{"formula": "TiVC2", "sg": "P63/mmc", "xc": "MACE-MPA-0 (machine-learned potential)", "volume [Å³ per atom]": 9.5}
{"formula": "Cs2Ag2Cd2Te3Se", "sg": "C2", "xc": "r2SCAN+D3(BJ)-ATM", "volume [Å³ per atom]": 32.4}